transition-state theory on ωB97M-V//r2SCAN+rVV10 run on α-cristobalite SiO2(101) surface with a single-silanol density of 4.9 nm⁻², reaction O-SiHMe2* + O3 → O-SiHMe(OOOMe)* (oxidant's insertion; following O-H* + SiH2Me2 → O-SiHMe2* + H2; the grafted Si is bonded to one O of the surface), 1.63 nm² cell (remark: not checked against measurements; a lower path may exist; a spin crossing wasn't calculated; one determinant describes ozone poorly; other bonds change too) finished: log₁₀ of the first-order rate constant for reaction from the adsorbed state, in s⁻¹, at 300 °C = 0.7, log₁₀ of the first-order rate constant for reaction from the adsorbed state, in s⁻¹, at 400 °C = 2.3
transition-state theory on r2SCAN+rVV10 run on Pd(111) clean surface, reaction H2O → OH* + H* (dissociative adsorption), 1.05 nm² cell (remark: this method missed its lab check on barriers; r2SCAN+rVV10's magnetism here may be an artefact) finished: log₁₀ of the first-order rate constant for reaction from the adsorbed state, in s⁻¹, at 300 °C = 3.0, log₁₀ of the first-order rate constant for reaction from the adsorbed state, in s⁻¹, at 400 °C = 4.3
transition-state theory on r2SCAN+rVV10 run on hydroxyl-covered α-Al2O3(0001) surface bearing 15.3 bridging OH groups nm⁻², reaction O-H* + FeCp2 → O-Fe(C5H5)* + CpH (first ligand exchange), 1.37 nm² cell (remark: this method missed its lab check on barriers; a spin crossing wasn't calculated; its electronic state is in doubt) finished: log₁₀ of the first-order rate constant for reaction from the adsorbed state, in s⁻¹, at 100 °C = -31.7, log₁₀ of the first-order rate constant for reaction from the adsorbed state, in s⁻¹, at 200 °C = -21.9, log₁₀ of the first-order rate constant for reaction from the adsorbed state, in s⁻¹, at 300 °C = -15.5, log₁₀ of the first-order rate constant for reaction from the adsorbed state, in s⁻¹, at 400 °C = -11.1
transition-state theory on RPBE//r2SCAN+rVV10 run on hydroxylated monoclinic HfO2(-111), with 2.3 terminal OH and 2.3 bridging OH per nm², reaction O-H* + SiI4 → O-SiI3* + HI (first ligand exchange), 1.31 nm² cell (remark: r2SCAN+rVV10 missed its lab check on barriers; a higher saddle may lie on the way; the reference surface relaxed to a lower form; the saddle may be that of another motion; the surface rearranged as it relaxed) finished: log k (k in s⁻¹) for crossing the barrier from an intermediate, 100 °C = 9.2, log k (k in s⁻¹) for crossing the barrier from an intermediate, 200 °C = 10.0, log k (k in s⁻¹) for crossing the barrier from an intermediate, 300 °C = 10.6, log k (k in s⁻¹) for crossing the barrier from an intermediate, 400 °C = 11.0